DD-RSH-CAM predicts that Mg on Ga's site in Pr4Ga2O9 [P21/c] (site 4e at 0.15 0.19 0.62) (remark: further charges may be stable; 4f levels left out) has an E(2+/+) - E_VBM of 1.53 eV, an E_CBM - E(2+/+) of 5.13 eV, an E(+/-) - E_VBM of 2.02 eV and an E_CBM - E(+/-) of 4.65 eV.